DFT results

1. orthorhombic Rb2Au3Tl (Pmma), mobile holes (h⁺): HSE06 + SOC Seebeck coefficient at 600 K (doping 1e+21 per cm³) 6 μV/K
2. tetragonal Ni8Ir (I4/mmm): r²SCAN field gradient Vzz (Ir) -0.67 ×10²¹ V/m², field gradient's asymmetry (Ir) 0.00, quadrupole coupling size (Ir) 13.1 MHz, highest NQR line (Ir) 6.57 MHz
3. tetragonal Zr2VAu (P4/mmm): r²SCAN field gradient Vzz (Au) -25.2 ×10²¹ V/m², field gradient's asymmetry (Au) 0.00, quadrupole coupling size (Au) 333 MHz, highest NQR line (Au) 166 MHz
4. Pd9PtIn2 (P4/mmm): r²SCAN field gradient Vzz (Pt) -7.46 ×10²¹ V/m², field gradient's asymmetry (Pt) 0.00
5. orthorhombic Zn3BeO4 (Pmn2_1), interstitial Zn: r²SCAN with HSE06 band edges (remark: further charges may be stable) transition level above valence band (+1/0) 3.43 eV
6. monoclinic Rb2HgTcCl6 (C2/m): r²SCAN+rVV10 quadrupole coupling size (Hg) 71.5 MHz, highest NQR line (Hg) 39.5 MHz
7. orthorhombic Ca3Pd2Au2Ge4 (Immm), Au-197 Mossbauer data: r²SCAN quadrupole splitting (Au) 3.75 mm/s, field gradient Vzz (Au) 34.9 ×10²¹ V/m², field gradient's asymmetry (Au) 0.30
8. Tl2HgSiSe4 (I-42m): r²SCAN+rVV10 field gradient's asymmetry (Tl) 0.37, field gradient Vzz (Hg) -14.0 ×10²¹ V/m², field gradient's asymmetry (Hg) 0.00, quadrupole coupling size (Hg) 131 MHz, highest NQR line (Hg) 65.3 MHz
9. monoclinic PtAg4Au (C2/m): r²SCAN field gradient Vzz (Pt) -3.69 ×10²¹ V/m², field gradient's asymmetry (Pt) 0.08, field gradient Vzz (Au) -13.4 ×10²¹ V/m², field gradient's asymmetry (Au) 0.13, quadrupole coupling size (Au) 177 MHz, highest NQR line (Au) 88.7 MHz
10. tetragonal V3CrMn2 (P4/mmm): r²SCAN + SOC magnetic anisotropy constant 0.064 MJ/m³, magnetic anisotropy energy 0.0051 meV per magnetic atom
11. Lu3Au3Sb4 (I-43d), 197Au Mössbauer spectrum: r²SCAN quadrupole splitting (Au) 0.22 mm/s, field gradient Vzz (Au) 2.04 ×10²¹ V/m², field gradient's asymmetry (Au) 0.00
12. Mg2FeIrGe2 (Ibam): r²SCAN field gradient Vzz (Ir) 5.99 ×10²¹ V/m², field gradient's asymmetry (Ir) 0.25, quadrupole coupling size (Ir) 118 MHz, highest NQR line (Ir) 59.7 MHz
13. orthorhombic KHg2Cl5 (Cmcm): r²SCAN+rVV10 quadrupole coupling size (Hg) 62.9 MHz, highest NQR line (Hg) 34.1 MHz
14. CaFe2Al2C (P4/mmm): r²SCAN + SOC magnetic anisotropy constant 0.050 MJ/m³, magnetic anisotropy energy 0.014 meV per magnetic atom
15. tetragonal Ni4Pd5 (I4/mmm): r²SCAN field gradient Vzz (Ni) 3.10 ×10²¹ V/m², field gradient's asymmetry (Ni) 0.97, quadrupole coupling size (Ni) 12.1 MHz, highest NQR line (Ni) 6.96 MHz
16. Rb2CaPd3F12 (P-1): HSE06 theoretical band gap 2.65 eV